{"compound": "Sm3SbO3", "space_group": "C2/m", "method": "r²SCAN", "remark": "4f levels left out", "pressure derivative of the band gap [meV/GPa]": 15.5, "theoretical slope of Eg versus the natural logarithm of volume [eV]": -1.54, "theoretical derivative of the smallest direct gap with respect to ln V [eV]": -1.50, "bulk modulus B [GPa]": 99.4}
{"compound": "trigonal Cd2Sb2Sr", "space_group": "No. 164", "method": "r2SCAN+rVV10", "pressure derivative of the band gap [meV/GPa]": 46.2, "theoretical slope of Eg versus the natural logarithm of volume [eV]": -2.05, "theoretical derivative of the smallest direct gap with respect to ln V [eV]": -2.32, "bulk modulus B [GPa]": 44.3}
{"compound": "BaCu2F8", "space_group": "C2", "method": "r²SCAN", "pressure derivative of the band gap [meV/GPa]": -125, "theoretical slope of Eg versus the natural logarithm of volume [eV]": 3.64, "theoretical derivative of the smallest direct gap with respect to ln V [eV]": 3.47, "bulk modulus B [GPa]": 29.2}
{"compound": "Ba2TmInSe5", "space_group": "Cmc21", "method": "r2SCAN+rVV10", "remark": "4f levels left out", "pressure derivative of the band gap [meV/GPa]": -18.5, "theoretical slope of Eg versus the natural logarithm of volume [eV]": 0.75, "theoretical derivative of the smallest direct gap with respect to ln V [eV]": 0.75, "bulk modulus B [GPa]": 40.3}
{"compound": "monoclinic As2H2KO8Sc", "space_group": "No. 15", "method": "r²SCAN", "pressure derivative of the band gap [meV/GPa]": -12.0, "theoretical slope of Eg versus the natural logarithm of volume [eV]": 0.49, "theoretical derivative of the smallest direct gap with respect to ln V [eV]": -2.46, "bulk modulus B [GPa]": 40.8}
{"compound": "SrAg2O4", "space_group": "I41/a", "method": "r²SCAN", "pressure derivative of the band gap [meV/GPa]": 12.2, "theoretical slope of Eg versus the natural logarithm of volume [eV]": -1.20, "theoretical derivative of the smallest direct gap with respect to ln V [eV]": -1.72, "bulk modulus B [GPa]": 98.8}
{"compound": "orthorhombic Au2BaSiTe4", "space_group": "No. 23", "method": "r2SCAN+rVV10", "pressure derivative of the band gap [meV/GPa]": -233, "theoretical slope of Eg versus the natural logarithm of volume [eV]": 6.13, "theoretical derivative of the smallest direct gap with respect to ln V [eV]": 6.13, "bulk modulus B [GPa]": 26.3}
{"compound": "monoclinic GePdTe3", "space_group": "No. 12", "method": "r2SCAN+rVV10", "pressure derivative of the band gap [meV/GPa]": -148, "theoretical slope of Eg versus the natural logarithm of volume [eV]": 3.10, "theoretical derivative of the smallest direct gap with respect to ln V [eV]": 2.73, "bulk modulus B [GPa]": 21.0}